Calculated properties

Y3Rh7Cu2 [R-3m] / r²SCAN / mean atoms-in-molecules (AIM) basin volume for Y: 14.7 Å3 / mean atoms-in-molecules (AIM) basin volume for Rh: 18.6 Å3 / mean atoms-in-molecules (AIM) basin volume for Cu: 13.1 Å3